Calculated properties

* BaCrF$_6$ (No. 166): CHGNet 0.3.0 (machine-learned potential) (remark: without LO-TO splitting) top zone-centre optical mode 438 cm⁻¹
* Fe$_5$Ir (No. 65): r²SCAN (remark: without LO-TO splitting) top zone-centre optical mode 299 cm⁻¹